Computed values

r2SCAN+rVV10 predicts that 1T-titanium diselenide (under biaxial strain of -1.2% in the (0001) plane) has a density of states N(E) averaged over approximately E_F ± 0.2 eV of 0.215 states/eV per atom, a mean Fermi velocity ⟨v_F⟩ of 3.807 10⁵ m/s, a strain energy per atom of 3.351 meV/atom and a ⟨σ_∥⟩ (tension positive) of -1.871 GPa.

DFT-PBE gives ordered CdS0.5Se0.5 [P-4m2] (+2% axial strain in the [100] direction) an atomic volume of 28.1 Å³/atom.